compound; symmetry; system; method; result
BaLa2ZnS5; I4/mcm; (213) surface; r²SCAN; surface energy σ 0.7 J m-2
PdAs2; Pa-3; -; r2SCAN+rVV10; calculated band gap Eg 0.0 eV